## Sc3Pd2Pt (space group P4/mmm)
DFT (LDA) results
remark: doubtful: it includes the strain energy of another functional's geometry
energy of formation: -1.00 eV per atom

## tetragonal BiCu2LaO2S2 (space group #99)
DFT-PBEsol results
energy of formation: -1.42 eV per atom